First-principles data

Q: What does PET-MAD-S 1.6 (machine-learned potential) give for WMoC (Pnc2)?
A: The bulk modulus is 294 GPa.

Task: estimate the EAM (force field) result for Fe4Cu2PtNi (Amm2, #38).
Answer: bulk modulus 139 GPa